Simulation summary

MnAl12 (Im-3), V substituting for Mn, 1 in 4 | LDA (remark: doubtful: it includes the strain energy of another functional's geometry) | substitution energy E_sub: 0.29 eV
disilver trioxide (Fdd2), Pd at the Ag position, 1 out of 12 | LDA (remark: doubtful: it includes the strain energy of another functional's geometry) | substitution energy E_sub: -0.49 eV